Calculated properties

## cubic BAs in F-43m, interstitial H, neutral, 1 unpaired electron, 1e20 defects/cm³
r2SCAN + T-matrix and Boltzmann transport results
remark: this method missed its lab check; leaves out scattering by the defect's spin or reorientation; rough, as an atom is too loosely held to be harmonic
lattice thermal conductivity at 300 K (with only the defect's force-constant change, as if it had no mass): 198 W/(m K)

## wz-AlN:Mg,Ta with 4.17% Mg and 2.08% Ta as percentages of all cation sites, fully relaxed, single Al45Mg2TaN48 SQS, single domain
DFT-r2SCAN results
remark: not checked against measurements
elastic constant C11: 388 GPa
elastic constant C12: 136 GPa
elastic constant C13: 108 GPa
elastic constant C33: 354 GPa
elastic constant C44: 118 GPa

## rupture of the silicon-silicon bond in SiH(OSiH3)2-SiH3 (a molecular model of native oxide on Si) on attack by the HF2⁻ ion in water, with 3 extra explicit water molecules and 1 M etchant, via an associative route
r2SCAN-D4/SMD//B3LYP-D4 results
remark: this method missed its lab check; rough, as its top isn't a saddle
Gibbs energy barrier at 25 °C (largest rise from the reactants or any minimum reached first): 59.5 kJ/mol
log10 of the Eyring rate per bond in s⁻¹ (25 °C, 1 mol/L of etchant): 2.4

## diamond cubic silicon, C interstitial paired with a H interstitial, charge -1, C1 symmetry, local vibrational mode: the 3rd highest of 6, a bend or wag of H across its bond to C
DFT-r2SCAN results
harmonic wavenumber: 948 cm-1
harmonic wavenumber (64-site cell, one k-point): 936 cm-1
harmonic wavenumber (¹³C in place of ¹²C at the defect's C): 946 cm-1

## copper in Fm-3m, glide on (110) with slip vector 1/2[1-10]
PBEsol on r2SCAN geometries results
remark: not checked against measurements
unstable stacking fault energy (relaxed only along the normal): 797 mJ/m²

## Si2N• center near the Si3N4/Si(111) interface, a-Si3N4 side of interface 2, d = 3.1 Å
DFT-HSE06 results
remark: one site in one model; one charge is only metastable; the glass itself may hold the carrier; this method missed its lab check
transition level above valence band of Si (0/-1): -0.74 eV
transition level below conduction band of Si (0/-1): 1.86 eV
transition level above valence band of amorphous Si3N4 (0/-1): 0.59 eV
transition level below conduction band of amorphous Si3N4 (0/-1): 3.85 eV

## H3O⁺-mediated Sc–O bond hydrolysis in ScF2(H2O)–OSc(OH)2(H2O) (Sc2O3 cluster model) in aqueous solution, 3 extra explicit H2O, [etchant] = 1 M, hydrolysis pathway
ωB97M-V/C-PCM//B3LYP-D4 results
remark: this method missed its lab check; the change with temperature is unreliable; the metal has fewer neighbors than in many solids, so may react far more easily than its film; the metal may hold too few waters; ωB97M-V's barriers on metals are below measured ones; forms with a further bridge, which can be much lower, were left out
log10 of the Eyring rate per bond in s⁻¹ (80 °C, 1 mol/L of etchant): 2.4
log10 of the Eyring rate per bond in s⁻¹ (160 °C, 1 mol/L of etchant): 4.0

## CsCl-type ruthenium aluminide, substitutional Ni on the Al site
RPBE results
remark: not checked against measurements
isotropic principal value of the elastic dipole (positive if it expands the crystal): -2.6 eV

## SiHCl3 adsorbed at the (011) face of PtSi with Si termination (axis convention b < a < c)
rev-vdW-DF2 results
longest Cl-Si bond length within the adsorbate: 2.05 Å
Si-H bond length within the adsorbate: 1.48 Å

## silicon nitride, struck Si lattice atom, β-Si3N4 type, single 35.7 eV recoil event from a site 4-fold coordinated by N, 182-atom simulation cell at 0 K, initial velocity along [0.23 0.03 -0.26 1], 60° from head-on with a bonded atom, N lying 3.4 Å along the initial line of flight and 1.2 Å off it
r2SCAN molecular dynamics results
number of vacant N sites left: 0.00
number of vacant Si sites left: 1
number of atoms left out of place (interstitial, shifted or on another element's site): 2
number of atoms that took a like atom's site: 0.00
final distance of the struck atom from its site: 3.6 Å

## O_N substitutional defect at the 180° DW on (21-30) in wz-GaN, IDB* model, kink interval 2½ cells, step mechanism: kink motion, charge: +1, wall area per defect: 87 Å²
LDA on r2SCAN+rVV10 geometries results
remark: not checked against measurements; uncorrected for its images' field, which can attract the wall
binding energy to the wall (positive if they attract): 0.197 eV
size of its energy difference between the two domains: 0.000 eV

## bare W(110), reaction MoCl5 → MoCl4* + Cl* at a full inhibitor layer of pentanenitrile (bound by BuCN → C5H8N* + ½ H2; 2.7 per nm²), less one molecule per cell,, 1.48 nm² cell, gas at 10 Pa
transition-state theory on r2SCAN+rVV10 results
remark: not checked against measurements; from a constrained structure, not a true saddle; other bonds change too; with estimated vibrations
log10 of the net rate per site in s⁻¹, ignoring competing reactions (250 °C): 4.1
log10 of the net rate per site in s⁻¹, ignoring competing reactions (400 °C): 4.1
log10 of the net rate per site in s⁻¹, ignoring competing reactions (550 °C): 4.0